* α-Ti2O3, substitutional In on the Ti site, substituted fraction x = 1/16: HSE06 (remark: doubtful: a missing or small moment may come from starting with too little spin, or none) substitution energy E_sub 5.0 eV
* SnCdO3 (space group Pnma), substitutional Tl on the Cd site, substituted fraction x = 1/8: SevenNet-l3i5+D3(BJ) (machine-learned potential) substitution energy E_sub 1.3 eV
* Al5Ga3As6Sb2 (space group Cm), substitutional Sn on the Sb site (next to 3 Al and 1 Ga), substituted fraction x = 1/6: GAM (remark: doubtful: it includes the strain energy of another functional's geometry) substitution energy E_sub 1.1 eV
* Pd2PtTe4Se2 (space group Cm), substitutional Cl on the Se site (next to 3 Pd), substituted fraction x = 1/6: MACE-MPA-0 (machine-learned potential) substitution energy E_sub -0.2 eV
* NbCu3Se3Te (space group R3m), substitutional S on the Te site, substituted fraction x = 1/4: PET-MAD-S 1.6 (machine-learned potential) substitution energy E_sub -0.7 eV
* NbMo5Pt2 (space group P-4m2), Pd substituting for Pt, 1 in 8: MACE-MPA-0 (machine-learned potential) substitution energy E_sub 0.8 eV
* ScLiK2Cl6 (space group I4/m), substitutional Tl on the K site, substituted fraction x = 1/10: PBEsol substitution energy E_sub 2.1 eV
* Al3InP2Sb2 (space group Cmm2), substitutional Se on the Sb site, substituted fraction x = 1/8: PET-OMAD-S+D3(BJ) (machine-learned potential) substitution energy E_sub -1.2 eV
* In2Ti5N3 (space group R-3m), substitutional Ge on the In site, substituted fraction x = 1/8: LDA (remark: doubtful: it includes the strain energy of another functional's geometry) substitution energy E_sub -0.2 eV
* AlGa7P4As4 (space group P3m1), substitutional Si on the As site (site 4 of 4), substituted fraction x = 1/12: PBEsol+D3 substitution energy E_sub 1.4 eV
* Cu7Ag (space group P2/m), substitutional Cd on the Cu site (site 5 of 5), substituted fraction x = 1/28: PBEsol substitution energy E_sub 0.2 eV
* SnGeO4 (space group Cmmm), B substituting for Ge, 1 in 8: r2SCAN substitution energy E_sub 2.7 eV
* BSi2P (space group I-42d), substitutional As on the P site, substituted fraction x = 1/16: LDA (remark: doubtful: it includes the strain energy of another functional's geometry) substitution energy E_sub 0.6 eV
* Cr2Ti (space group Fd-3m), substitutional vanadium on the Cr site, substituted fraction x = 1/16: r2SCAN substitution energy E_sub -0.2 eV
* Hf2S (space group P63/mmc), substitutional Sb on the Hf site, substituted fraction x = 1/16: AM05 (remark: doubtful: it includes the strain energy of another functional's geometry) substitution energy E_sub 1.4 eV
* ZnAs2 (space group P21/c), substitutional Ni on the Zn site (site 1 of 2), substituted fraction x = 1/8: PET-OMat-S+D3(BJ) (machine-learned potential) substitution energy E_sub 0.4 eV